Computed values

formula, system, method, remark, ground-state q_Bader(N) [e], "Bader charge on N in the core-hole state, including the charge of the hole [e]"
amorphous Si3N4 with 4.3 F and 4.3 NH per nm², "surface N atom (bonded to H and 2 Si; donating an H bond to O; 2.5 Å below the adsorbate-free surface's top heavy atom) beside reacted H2O (split into OH (on Si) and H (on N)), coverage 0.86 × 10¹⁴ cm⁻²", r2SCAN on r2SCAN+rVV10 geometries, "one small patch, and a learned potential made the glass; the surface is metastable, as it has a lower form; other products may be lower", -2.01, -1.59